Calculated properties

WC run on hexagonal Nb₂MoAlC₂ [No. 186] finished: density of states within about 0.4 eV of the Fermi level = 0.410 states/eV per atom
PBEsol run on trigonal RbCsZn₂As₂ [No. 164] finished: lowest optical phonon at the zone centre (negative if imaginary) = 43.12 cm⁻¹
HSE06 run on orthorhombic CoPd₃Si₈ [No. 65] finished: elastic Debye temperature = 325.7 K
r2SCAN run on orthorhombic NbSi₄C₅ [No. 44] finished: bulk modulus = 215 GPa
HSE06 run on cubic Rb₂HgTe [No. 225], at the lattice parameters of K₂HgTe finished: calculated smallest direct gap = 2.686 eV
sX-LDA run on cubic Hf₂MoPd [No. 225] finished: calculated band gap = 0.00 eV
PET-OMAD-S (machine-learned potential) run on stannite Cu₂HgGeTe₄ (remark: without LO-TO splitting) finished: highest zone-center phonon frequency = 216 cm⁻¹
DD-PBE0 run on trigonal CdZn₅S₄Se₂ [No. 156] finished: calculated smallest direct gap = 2.636 eV
SCAN0 run on orthorhombic ordered Hg₀.₅Zn₀.₅Se [No. 26] finished: calculated smallest direct gap = 1.774 eV
LDA run on InGa2BN4 [R3m] finished: calculated band gap = 0.99 eV
LDA (VWN) run on orthorhombic ordered Ge₀.₅Si₀.₅O₂ [No. 65] finished: calculated band gap = 3.14 eV
OFR2 run on tetragonal SrIrNiP₂ [No. 119] finished: formation energy = -0.80 eV per atom